1. AgIr [P4/mmm]: r²SCAN (remark: doubtful: it includes the strain energy of another functional's geometry) energy of mixing from Ir and Ag in the Fm-3m structure 555.3 meV/atom